r²SCAN+D3(BJ)-ATM predicts that the (10-10) surface of Ga2Rh2Ge [P-3m1] (thickness t = 7.2 Å) has a surface energy of 1.7 J/m^2.
LDA predicts that the (010) surface of Ca2N2S [C2/c] (thickness t = 5.8 Å) (remark: doubtful: it includes the strain energy of another functional's geometry) has a surface energy of 0.9 J/m^2.
GGA-PBEsol predicts that the (10-10) surface of IrTiP [P-62m] (thickness t = 5.4 Å) has a surface energy of 2.5 J/m^2.
PET-OMat-S (machine-learned potential) predicts that the (10-10) surface of Sc4RhInGa2 [R-3m] (4.1 Å film) has a surface energy of 1.2 J/m^2.
HSE gives the (001) surface of SnCdK2S4 [I-42m] (thickness t = 10.1 Å) a surface energy of 0.8 J/m^2.
MACE-MPA-0 (machine-learned potential) gives the (110) surface of PdRh2Ru [P4/mmm] (thickness t = 5.7 Å) a surface energy of 2.2 J/m^2.
HSE03 predicts that the (001) surface of Y2OS2 [P21/c] (10.1 Å film) (remark: doubtful: it includes the strain energy of another functional's geometry) has a surface energy of 0.8 J/m^2.
rVV10 predicts that the (110) surface of PtRb2H6 [Fm-3m] (thickness t = 6.0 Å) (remark: doubtful: it includes the strain energy of another functional's geometry) has a surface energy of 0.3 J/m^2.
r²SCAN gives the (010) surface of Nd2LiO3H [Immm] (thickness t = 5.5 Å) a surface energy of 1.3 J/m^2.
GGA-PBEsol gives the (001) surface of CoRh4 [C2/m] (thickness t = 11.2 Å) a surface energy of 2.7 J/m^2.
GGA-PBEsol predicts that the (100) surface of GaIn4AsSb4 [I-4m2] (thickness t = 6.7 Å) has a surface energy of 0.5 J/m^2.
LDA gives the (110) surface of In2PSb [Amm2] (3.6 Å film) (remark: doubtful: it includes the strain energy of another functional's geometry) a surface energy of 0.5 J/m^2.
r²SCAN predicts that the (010) surface of Mo2WGe4Si2 [Fmm2] (thickness t = 12.1 Å) has a surface energy of 1.8 J/m^2.
SevenNet-0 (machine-learned potential) gives the (110) surface of dizinc stannate [Cmmm] (thickness t = 14.4 Å) a surface energy of 0.4 J/m^2.
EAM (force field) gives the (100) surface of AlAg2 [C2/c] (thickness t = 14.2 Å) a surface energy of 1.1 J/m^2.
PET-OMat-S (machine-learned potential) gives the (0001) surface of cadmium monoxide [P6_3/mmc] (thickness t = 7.1 Å) a surface energy of 0.5 J/m^2. When CdO (Fm-3m) is measured, the mean surface energy is 0.5 J/m² (rough surface enthalpy from heat of dissolution of powder, heat of solution calorimetry).
optB86b-vdW gives the (010) surface of ZnTiO3 [P-1] (9.7 Å film) (remark: doubtful: it includes the strain energy of another functional's geometry) a surface energy of 0.7 J/m^2.
GGA-PBEsol gives the (010) surface of BaAu2GeTe4 [I222] (7.9 Å film) a surface energy of 0.2 J/m^2.
MACE-MPA-0 (machine-learned potential) predicts that the (100) surface of In2GeSTe2 [I4mm] (thickness t = 8.4 Å) has a surface energy of 0.1 J/m^2.
PET-OMat-S (machine-learned potential) predicts that the (10-10) surface of Al6IrSi2 [P-62m] (thickness t = 5.8 Å) has a surface energy of 0.8 J/m^2.
SCAN+rVV10 predicts that the (11-20) surface of NiRuTa2Si2 [R3m] (thickness t = 8.1 Å) (remark: doubtful: it includes the strain energy of another functional's geometry) has a surface energy of 2.8 J/m^2.
HSE gives the (010) surface of Rb2HOCl [P21/m] (8.8 Å film) a surface energy of 0.2 J/m^2.
GGA-PBEsol gives the (010) surface of AlGaInSb3 [Amm2] (thickness t = 8.7 Å) a surface energy of 0.5 J/m^2.
PET-OMAD-S (machine-learned potential) gives the (110) surface of ZrTaIr2 [P4/mmm] (8.4 Å film) a surface energy of 2.4 J/m^2.